With DFT (PBEsol), we obtain for orthorhombic GaZnLa (space group Imm2) a bulk modulus of 62 GPa.
With PET-OMat-S (machine-learned potential), we obtain for cubic Sn<sub>2</sub>V<sub>6</sub>O (space group Fm-3m) (remark: doubtful: the cell is unstable against strain in DFT) a longitudinal sound velocity v<sub>l</sub> (polycrystalline) of 5.206 km/s, a polycrystalline transverse sound velocity of 2.827 km/s and a Debye temperature Θ<sub>D</sub> from the average sound velocity of 366.6 K.
Calculations on Ca2SeS (space group R-3m) with hybrid DFT (HSE06) yield a computed band gap E<sub>g</sub> of 3.1 eV.
Calculations on tetragonal Au<sub>2</sub>Nb<sub>3</sub> (space group I4/mmm) with AM05+SOC yield a mean density of states in a window of roughly ±0.2 eV centred on E<sub>F</sub> of 0.700 states/eV per atom.
Calculations on tetragonal ZnCdSSe (space group P-4m2) with DFT (r2SCAN) yield a static k value of 10.
Calculations on cubic Ir<sub>4</sub>PtNb (space group F-43m) with DFT (PBEsol) yield a bulk modulus of 307 GPa.
Calculations on monoclinic AuRhTi (space group C2/c) with SG4 yield a mean density of states in a window of roughly ±0.2 eV centred on E<sub>F</sub> of 0.517 states/eV per atom.
With hybrid DFT (HSE06), we obtain for SrAg3Ga2 (space group P6/mmm) (on the lattice of SrPt3Ga2) a mean density of states in a window of roughly ±0.2 eV centred on E<sub>F</sub> of 0.395 states/eV per atom.